First-principles data

r2SCAN meta-GGA gives a pair made of Ti on the Mg site and B on the Mg site in rocksalt magnesia (in its lowest form at each charge) (remark: not checked against measurements) a ΔV_rel (q = +2, E_F = E_V) of 5.8 Å^3 and a ΔV_rel (q = +2, E_F = E_C) of 25.4 Å^3.